Simulation summary

1. orthorhombic CuC₂N₃ (copper(I) dicyanamide) (Pnma, no. 62), at 12 GPa: r²SCAN0 computed minimum direct band gap 4.336 eV
2. monoclinic Zn₂MgRb₂S₄ (C2/m, no. 12): LDA computed minimum direct band gap 2.702 eV
3. monoclinic CdAg₂SiS₂Se₂ (C2, no. 5): B3LYP computed minimum direct band gap 2.147 eV
4. rhombohedral Ga₂B₂P₃Sb (R3m, no. 160), +4.5% biaxial strain in the (0001) plane, other dimensions held: LAK computed minimum direct band gap 0.607 eV
5. imiterite (HgAg₂S₂) (P2₁/c, no. 14): vdW-DF computed minimum direct band gap 0.422 eV
6. monoclinic C₄H₃BrN₂ (P2₁/c, no. 14), at 2 GPa: optB86b-vdW computed minimum direct band gap 3.067 eV
7. rhombohedral BiInKCs (R3m, no. 160): LDA computed minimum direct band gap 0.834 eV
8. orthorhombic GaB₂N₂As (Fmm2, no. 42), on the lattice of AlB2N2As: HSE06 computed minimum direct band gap 1.495 eV, hole effective mass (harmonic mean over directions) 0.890 m₀